Calculated properties

single oxygen atom on the (111) face of copper by r2SCAN+rVV10 (remark: not checked against measurements) → adatom adsorption energy, E_ads = E(slab+atom) − E(slab) − E(atom) -4.575 eV
isolated Cu adatom on W(110) whose top layer contains Ge at a fraction of 1/4 by RPBE (remark: the same calculation in r2SCAN+rVV10 missed its lab check on metal adatoms; the added element's arrangement is assumed) → adatom adsorption energy, E_ads = E(slab+atom) − E(slab) − E(atom) -2.832 eV